Calculations on the ligand transfer F* + AlCl(CH3)2 → Cl* + AlF(CH3)2, which hands Cl to a top Al atom (originally bonded to 6 F; already with 2 Cl in place of as many F) on α-AlF3(01-12) at its sixfold site (1.92 nm² cell) with r²SCAN+rVV10 (remark: the ligand ends on another atom) yield a difference in zero-point vibrational energy between the separated products and the separated reactants of 0.00 eV. Calculations on an Al vacancy near the Si3N4/polar-Al0.25Ga0.75N interfaces (interface 2: N-polar Al0.25Ga0.75N(000-1) against Si3N4, site 1.4 Å into Al0.25Ga0.75N with 4 N neighbours) with DFT (r2SCAN) (remark: one site in one model; includes a wider rearrangement of the stack; not converged with the cell's size; a broken-symmetry spin state; the same calculation in HSE06 missed its lab check) yield an effective Hubbard correlation energy U of the defect at charge -1 of -0.07 eV. With a mean-field microkinetic model on RPBE//rev-vdW-DF2 (worse than guessing on published processes), we obtain for thermal ALD of Cu on Cu(111) from Cu(hfac)(cod), then NH3, then H2 (doses: 10 Pa for 2 s then 100 Pa for 10 s then 100 Pa for 10 s, with 5 s purges, cod: 1,5-cyclooctadiene, hfac: hexafluoroacetylacetonate) (remark: this model missed its lab check; the precursor already loosens a ligand as it lands; the model has no sink for the precursor's carbon, so any that stays limits growth; no growth of Cu; that may be false, as this functional puts deposition too far uphill) a net number of Cu atoms deposited per unit area per cycle at 100 °C of 0.00 atoms/nm², a net number of Cu atoms deposited per unit area per cycle at 200 °C of 0.00 atoms/nm², a net number of Cu atoms deposited per unit area per cycle at 300 °C of 0.00 atoms/nm² and a net number of Cu atoms deposited per unit area per cycle at 400 °C of 0.00 atoms/nm². With DD-PBE0 on HSE06 geometries, we obtain for gold replacing gallium in β-gallium(III) oxide (charge -1, spin 1/2, on the Ga site with 6 O at a mean 2.00 Å, about C1 symmetry, nucleus: Au with 5 O at 2.09 to 2.42 Å, part of the defect and with the most spin) (remark: transition-metal guests' couplings missed their lab check; the orbital term is left out, and may be large) a ¹⁹⁷Au Fermi contact term a_iso of -196 MHz and an axial hyperfine constant b of the ¹⁹⁷Au nucleus (where A∥ = a + 2b) of -26.9 MHz. With harmonic transition-state theory on rev-vdW-DF2, we obtain for the reaction Ru(Me-amd)2(CO)2* → Ru(CH3NC(CH3)NCH2)(Me-amd)(CO)2* + H* on Ru(0001) precovered with 5.0 O per nm² (1.59 nm² cell, Me-amd: N,N'-dimethylacetamidinate) (remark: this method missed its lab check on clean surfaces' barriers; may be too fast, as any rise to the separated fragments isn't counted) a log10 of the rate constant of the forward reaction in s⁻¹ at 200 °C of 9.0, a log10 of the rate constant of the forward reaction in s⁻¹ at 300 °C of 9.7 and a log10 of the rate constant of the forward reaction in s⁻¹ at 400 °C of 10.2. Calculations on the reaction O-GaEt2* + O3 → O-GaEt(OOOEt)* (oxidant's insertion; following O-H* + GaEt3 → O-GaEt2* + C2H6; the grafted Ga is bonded to one O and one OH of the surface) on low-cristobalite SiO2(101) with 4.9 single silanol groups per square nanometre (cell cross-section 1.63 nm² parallel to the surface) with transition-state theory on HSE06-D3(BJ)//r²SCAN+rVV10 (remark: not checked against measurements; a barrierless path may exist; a higher saddle may lie on the way; one determinant describes ozone poorly; the saddle covers only a later part of the step) yield a log10 of the rate constant in s⁻¹ from the start of the path at 100 °C of 11.2, a log10 of the rate constant in s⁻¹ from the start of the path at 200 °C of 11.3, a log10 of the rate constant in s⁻¹ from the start of the path at 300 °C of 11.4 and a log10 of the rate constant in s⁻¹ from the start of the path at 400 °C of 11.5. With HSE06 ΔSCF on r²SCAN+rVV10 geometries, we obtain for a surface Cu atom (bonded to O, and to Cl of the adsorbate; 0.6 Å below the adsorbate-free surface's top heavy atom) beside reacted SiH2Cl2 (split into ClH2Si (on Cu and O) and Cl (on Cu)) on clean Cu2O(111) surface (adsorbate coverage of 0.81 per nm²) (remark: its lab check passed, but had no case like this; another termination may be more stable; the surface is metastable, as it has a lower form; includes a rearrangement of the slab; its calibration, in a metal, may not carry over; other products may be lower; less sure for a transition metal in a compound) a binding energy Eb of the copper 2p3/2 level with respect to the vacuum level of the surface without adsorbates (calibrated to one measured line) of 937.85 eV. Calculations on an ordered monolayer of C6H6O (R-OH → RO* + ½ H2, R = phenyl) on bare Ag(111) with rev-vdW-DF2 (remark: not checked against measurements; a small difference, which magnifies errors) yield a reaction energy per additional molecule as coverage goes from 3.47 to 3.97 nm⁻² (negative if favourable) of -0.6 eV and a reaction energy per additional molecule as coverage goes from 3.97 to 4.63 nm⁻² (negative if favourable) of -0.3 eV. Calculations on an O atom (bonded to 4 Zn; 2.56 Å from the defect) at an O vacancy holding one H (charge +1; as H on metal; the missing O was bonded to 4 Zn; nearest metals Zn at 1.7 Å, Zn at 1.9 Å, Zn at 2.1 Å, Zn at 2.4 Å and Zn at 3.4 Å) in non-crystalline Ga-Zn oxide of metal composition Ga:Zn = 1:2 with HSE06 on r²SCAN geometries (remark: such values missed their lab check; a learned potential made the glass) yield a C_Q(¹⁷O) of 2.12 MHz. With ωB97M-V/SMD//B3LYP-D4, we obtain for the second transition state in the aqueous cleavage of the Si-N bond of SiCl(OH)2-NHSiH3 (a cluster model of nitride with leftover Cl) by HO2⁻ (keeping its O-O bond) (3 further explicit waters, etchant at 1 mol/L, associative path; at this point: H transfer) a Si-N WBO (bond to leaving group) of 0.58, an IAO net charge q(Si) of the central atom of 1.74 e and an intrinsic atomic orbital (IAO) charge of the departing nitrogen of -1.03 e. With rev-vdW-DF2, we obtain for the band of the twist of CH2 bonded to C and N (3 modes per cell) at the reacting site after the step Si-H* + Hf(NEtMe)4 → Si-Hf(NEtMe)3* + HNEtMe on hydrogen-terminated silicon (100)-(2×1) with one hydrogen atom at each end of every dimer (cell covering 1.2 square nanometres) (remark: not checked against measurements; the product may have lower forms) an IR band intensity per simulation cell (electric field along the surface normal) of 2.5 km/mol. With DD-PBE0 on HSE06 geometries, we obtain for the complex formed by lithium replacing gallium and silicon replacing gallium in wurtzite gallium(III) nitride (charge state +1, total spin 1, approximate point group C1) a spin population summed over all Ga atoms of -0.03 electrons, a spin population summed over all Li atoms of 0.06 electrons, a spin population summed over all N atoms of 1.98 electrons and a spin population summed over all Si atoms of 0.00 electrons. With HSE06 on r²SCAN geometries, we obtain for a Zn atom (bonded to 4 O at 1.88 to 2.37 Å) in non-crystalline Ga-Zn oxide of metal composition Ga:Zn = 2:1 (defect-free quenched configuration #5) (remark: such values missed their lab check; a learned potential made the glass) a zinc-67 quadrupolar coupling C_Q of 39.3 MHz. Calculations on the complex formed by chlorine replacing oxygen and nitrogen replacing oxygen in m-zirconium dioxide (charge -1, spin 1/2, on the O site with 4 Zr at a mean 2.21 Å and the O site with 3 Zr at a mean 2.09 Å, about C1 symmetry, nucleus: Zr with 6 O at 2.10 to 2.28 Å and 1 Cl at 2.42 Å, with the most spin) with hybrid DFT (HSE06) (remark: not checked against measurements) yield a quadrupole interaction constant eQV_zz/h for zirconium-91 of -24.0 MHz and an asymmetry parameter of the electric-field-gradient (EFG) tensor of 0.38. With LAK on r²SCAN geometries, we obtain for an O atom (bonded to 1 In, 2 Ga and 1 Zn; to 2 In and 2 Zn without the defect; 2.87 Å from the defect) at interstitial H (charge -1; as H on metal; nearest metals Zn at 1.7 Å, Zn at 2.0 Å, In at 2.4 Å, In at 2.8 Å and Ga at 3.6 Å) in amorphous In-Ga-Zn oxide (In:Ga:Zn = 2:3:1) (remark: such values missed their lab check; a learned potential made the glass; usually not the lowest form at this charge; includes a lasting rearrangement of the glass) a C_Q(¹⁷O) of 3.76 MHz. Calculations on gaseous Mo(EtCp)(CO)2 (name: dicarbonyl(ethylcyclopentadienyl)molybdenum) with binary-encounter-Bethe (BEB) theory on G0W0 levels//ωB97X-D3(BJ) (remark: not checked against measurements) yield a total electron ionization cross section at 8 eV of 0.412 Å², a total electron ionization cross section at 10 eV of 1.66 Å², a total electron ionization cross section at 12 eV of 3.21 Å², a total electron ionization cross section at 15 eV of 6.15 Å², a total electron ionization cross section at 20 eV of 12.5 Å² and a total electron ionization cross section at 30 eV of 21.6 Å². With DFT (PBEsol), we obtain for the band of the rock of SH2 bonded to Zn (mixed with the wag of SH2 bonded to Zn; the lower in wavenumber of 2 such; 2 modes per cell) at the reacting site before the step S-H* + HfCl4 → S-HfCl3* + HCl on ZB ZnS(110) at a coverage of 1 H2S per top-layer Zn (2/3 as H2S*, 1/3 as SH* + H*) (cell covering 1.2 square nanometres) (remark: not checked against measurements; rough, from few k-points) an IIR per cell (in-plane, x + y) of 41 km/mol. Calculations on beryllium replacing gallium in indium gallium zinc oxide (ZnInGaO4) (R3m) (ordered structure, +1 charge state) with hybrid DFT (HSE06) yield a shortest Be–O interatomic distance of 1.62 Å, a Be–O stretching force constant for the nearest O atom of 6.3 eV/Å², a d(Be–O) for the 2nd closest O atom of 1.66 Å, a k_stretch(Be–O) for the 2nd closest O atom to Be of 5.9 eV/Å², a beryllium–oxygen separation for the 3rd to 4th closest neighbouring oxygen atoms of 1.71 Å and a spring constant for stretching between beryllium and the 3rd to 4th closest oxygen atoms of 1.9 eV/Å². With binary-encounter-Bethe (BEB) theory on Hartree-Fock orbitals with an ωB97M-V threshold, we obtain for gaseous As(SMe)3 (name: tris(methanethiolato)arsine) (remark: this method missed its lab check) a maximum total ionisation cross section by electron impact of 23.5 Å². With RPBE ΔSCF on r²SCAN+rVV10 geometries, we obtain for an O atom (bonded to C and Si, and to Mo of the surface; one of 3 alike) of intact adsorbed Si(nPr)(OMe)3 on bare Mo(110) (coverage 0.65 per nm²) (remark: its lab check passed, but had no case like this; at best metastable, as a reacted form is lower) an O 1s BE (vs. EF, one-point calibration to experiment) of 533.40 eV. Calculations on an O atom (bonded to 3 In; 2.94 Å from the defect) at an O vacancy holding one H (charge -1; as H on metal; the missing O was bonded to 2 In and 1 Ga; nearest metals In at 1.8 Å, In at 1.8 Å, Ga at 2.1 Å, In at 3.1 Å and Ga at 3.2 Å) in a-In–Ga–Zn–O with cation ratio In:Ga:Zn = 4:2:3 with HSE06 on r²SCAN geometries (remark: such values missed their lab check; a learned potential made the glass; it may ionize in a larger cell; metals trap two of the electrons, and in HSE06 such forms are almost never as stable as charge +1) yield a C_Q(¹⁷O) of 5.32 MHz. Calculations on germanium (space group Fd-3m) substitutionally doped with zinc to 3.4×10²⁰ atoms/cm³ (0.781 atomic percent) (neutral dopants in a periodic supercell, undoped r2SCAN lattice parameters, without SOC, CBM taken at L) with DFT (r2SCAN) (remark: the same calculation in HSE06 missed its lab check; the band edge that is followed isn't the host's outermost in this method) yield a computed bandgap shift of the undoped host with the same number of holes and a uniform compensating background of 0.008 eV. Calculations on a Mo atom (bonded to O and 4 Cl, and to O of the surface) of intact adsorbed MoOCl4 on bare monoclinic HfO2(-111) (coverage 0.76 per nm²) with r²SCAN+rVV10 yield a d(Mo–O) of 1.66 Å, a length of the shortest molybdenum–chlorine bond of 2.28 Å, a longest Mo–Cl bond length of 2.69 Å, a Mo–O(surf) bond length of 1.84 Å and a perpendicular height above the outermost heavy atom of the adsorbate-free substrate of 1.9 Å. With B2GP-PLYP-D3(BJ)//ωB97X-D3(BJ), we obtain for the gas-phase dissociative ionization e⁻ + P(NH2)(NHtBu)2 → P(NH2)(NHtBu)⁺ + NHtBu + 2 e⁻ (remark: not checked against measurements) a thermochemical threshold at 0 K of 8.68 eV.